Computed values

Task: estimate the DFT-r2SCAN result for the fcc Rh(001)/O/fcc Rh(001) junction with 3.5 O atoms per nm² (stacking from bottom to top, close-packed rows parallel) (remark: an idealized interface).
Answer: q_Bader(O), interlayer average -0.78 e and shortest O-Rh contact 1.94 Å